crystal & system & theory & remark & A_iso(⁷⁵As) [MHz] & axial hyperfine interaction parameter b for ⁷⁵As (where A∥ = a + 2b) [MHz] \\
\hline
cubic gallium monoarsenide & N_{As}–V_{Ga}, charge -2, spin 1/2, about C1 symmetry, nucleus: As with 3 Ga at 2.44 to 2.47 Å, with the most spin & HSE06 & the isotropic part lacks core polarization; in a test radical the isotropic part was over 25% off the all-electron value & 440 & 108 \\